Calculated properties

r2SCAN predicts that an O atom (bonded to 2 In and 2 Zn; 2.52 Å from the defect) at an O vacancy holding one H (charge +1; as H on metal; the missing O was bonded to 4 In; nearest metals In at 2.1 Å, In at 2.2 Å, In at 2.4 Å, In at 2.7 Å and Zn at 3.0 Å) in amorphous mixed oxide of indium, gallium and zinc in the atomic proportions 2:1:3 (remark: such values missed their lab check; a learned potential made the glass) has a C_Q (e²qQ/h) of ¹⁷O of -1.71 MHz and an EFG tensor asymmetry of 0.80.